We ran B3LYP-D4/C-PCM on SiH(OH)2-SiH3 (Si cluster model), second transition state of Si-Si bond cleavage by NH2O⁻ in aqueous solution (3 further explicit waters, etchant at 1 mol/L, associative path; at this point: Si-Si breaks) and found that its silicon–silicon separation along the bond to the leaving group is 3.033 Å and its imag. freq. (abs. value) is 139 cm⁻¹.